[rev-vdW-DF2] reaction HCOOH* + Cl* → HCOO* + HCl* on Mo(110) precovered with 8.0 Cl per nm², lateral cell area: 1.12 nm² (remark: this method missed its lab check on clean surfaces' barriers; the layer rearranges into a higher form than its reference, and a lower one may exist; the barrier may be far too high, as the path may not begin at the reactant's lowest pose): activation energy relative to the separately adsorbed reactants = 1.32 eV
[r2SCAN+rVV10//rev-vdW-DF2] CH₃C(C)C(C)CH₂* + O* → CH₂C(C)C(C)CH₂* + OH* step on the (0001) surface of Ru (remark: the same calculation in rev-vdW-DF2 missed its lab check): activation energy relative to the separately adsorbed reactants = 1.76 eV